DFT results

When La2Y2Sn2O in I4/mmm is calculated with PBEsol, the electron-phonon resistivity at 300 K is 109 μΩ cm.

When Ti3IrPdIn3 in #174 is calculated with PBEsol, the electron-phonon resistivity at 300 K is 126 μΩ cm.

We ran PBEsol on BaZnGa in Imm2 and found that its electron-phonon resistivity at 300 K is 106 μΩ cm.

When Y2ZnAl3 in #194 is calculated with r2SCAN, the electron-phonon resistivity at 300 K is 35 μΩ cm.

We ran PBEsol on Zr2AuZn in #99 and found that its electron-phonon resistivity at 300 K is 25 μΩ cm.

When Zr2Rh6B in #225 is calculated with PBEsol, the electron-phonon resistivity at 300 K is 14 μΩ cm.

We ran PBEsol on ordered Sr0.5Ca1.5Cu in #99 and found that its electron-phonon resistivity at 300 K is 19 μΩ cm.

When YZr3N4 in #65 is calculated with PBEsol, the electron-phonon resistivity at 300 K is 14 μΩ cm.

We ran r2SCAN on CuO in #131 and found that its electron-phonon resistivity at 300 K is 36 μΩ cm.

We ran r2SCAN on Y3Si2 in #127 (fixed Sc3Si2 cell) and found that its electron-phonon resistivity at 300 K is 88 μΩ cm.

When SrPdCuGe2 in #119 is calculated with PBEsol, the electron-phonon resistivity at 300 K is 24 μΩ cm.

We ran PBEsol on YAu5 in #189 and found that its electron-phonon resistivity at 300 K is 25 μΩ cm.